Computed values

- Y8C3NS4 (R-3m): r2SCAN wavelength of the dip in R(λ) 390 nm, reflectivity at the bottom of the spectral dip 22 %
- La6RhIr2Pd (R3): r2SCAN wavelength of the dip in R(λ) 610 nm, reflectivity at the bottom of the spectral dip 43 %
- Nb3InSn (P21/m): r2SCAN wavelength of the dip in R(λ) 450 nm, reflectivity at the bottom of the spectral dip 50 %
- Th2AsI2 (P-3m1): r2SCAN+rVV10 wavelength of the dip in R(λ) 480 nm, reflectivity at the bottom of the spectral dip 12 %
- Mg4Pd5Sn4 (R3m): r2SCAN wavelength of the dip in R(λ) 460 nm, reflectivity at the bottom of the spectral dip 17 %
- BaAgZn2 (Cmcm): r2SCAN wavelength of the dip in R(λ) 470 nm, reflectivity at the bottom of the spectral dip 53 %
- V5RuGa2 (P-4m2): r2SCAN wavelength of the dip in R(λ) 410 nm, reflectivity at the bottom of the spectral dip 56 %
- ordered Zr3In0.25Al0.75 (P4/mmm): r2SCAN wavelength of the dip in R(λ) 630 nm, reflectivity at the bottom of the spectral dip 53 %
- Zr4AuGaN2 (P-6m2): r2SCAN wavelength of the dip in R(λ) 430 nm, reflectivity at the bottom of the spectral dip 45 %
- Y4Ru2CuZn (R-3m): r2SCAN wavelength of the dip in R(λ) 390 nm, reflectivity at the bottom of the spectral dip 38 %
- Fe3Pt2 (I4/mmm): r2SCAN wavelength of the dip in R(λ) 690 nm, reflectivity at the bottom of the spectral dip 56 %
- Ta2NbPt8 (C2/m): r2SCAN wavelength of the dip in R(λ) 560 nm, reflectivity at the bottom of the spectral dip 54 %
- ScPd9Zn2 (P4/mmm): r2SCAN wavelength of the dip in R(λ) 700 nm, reflectivity at the bottom of the spectral dip 52 %
- Fe2RhIr (P4/mmm): r2SCAN wavelength of the dip in R(λ) 740 nm, reflectivity at the bottom of the spectral dip 59 %
- La5PdSe4 (I4/mmm): r2SCAN+rVV10 wavelength of the dip in R(λ) 410 nm, reflectivity at the bottom of the spectral dip 21 %
- NbCoRhCu (F-43m): r2SCAN wavelength of the dip in R(λ) 520 nm, reflectivity at the bottom of the spectral dip 53 %
- Y3PdZn8 (R3m): r2SCAN wavelength of the dip in R(λ) 440 nm, reflectivity at the bottom of the spectral dip 47 %
- GaNbS2 (P-6m2): r2SCAN wavelength of the dip in R(λ) 640 nm, reflectivity at the bottom of the spectral dip 30 %
- ordered Hf0.5Zr0.5 (Pmma): r2SCAN wavelength of the dip in R(λ) 690 nm, reflectivity at the bottom of the spectral dip 57 %
- La3Sn (Pm-3m): r2SCAN wavelength of the dip in R(λ) 470 nm, reflectivity at the bottom of the spectral dip 50 %
- Ti3Mn2Fe (P4/mmm): r2SCAN wavelength of the dip in R(λ) 570 nm, reflectivity at the bottom of the spectral dip 46 %
- HfIrPtZn (F-43m): r2SCAN wavelength of the dip in R(λ) 480 nm, reflectivity at the bottom of the spectral dip 33 %
- ordered Ta0.75Nb0.25 (P4/mmm): r2SCAN wavelength of the dip in R(λ) 560 nm, reflectivity at the bottom of the spectral dip 38 %
- Ti4Sb2AsP (P-3m1): r2SCAN wavelength of the dip in R(λ) 620 nm, reflectivity at the bottom of the spectral dip 45 %